Simulation summary

Q: What does r²SCAN+rVV10//rev-vdW-DF2 give for AlCp adsorbed on Al-terminated RuAl(100) (remark: the same calculation in rev-vdW-DF2 missed its lab check on binding energies)?
A: The harmonic Gibbs free energy of adsorption at 10 Pa and 200 °C is 0.18 eV, the harmonic Gibbs free energy of adsorption at 10 Pa and 300 °C is 0.40 eV and the harmonic Gibbs free energy of adsorption at 10 Pa and 400 °C is 0.63 eV.

Task: estimate the optB88-vdW//rev-vdW-DF2 result for Mo(110) with adsorbed CH3NH2 (remark: the same calculation in rev-vdW-DF2 missed its lab check on binding energies).
Answer: harmonic Gibbs free energy of adsorption at 10 Pa and 200 °C -0.08 eV, harmonic Gibbs free energy of adsorption at 10 Pa and 300 °C 0.16 eV and harmonic Gibbs free energy of adsorption at 10 Pa and 400 °C 0.40 eV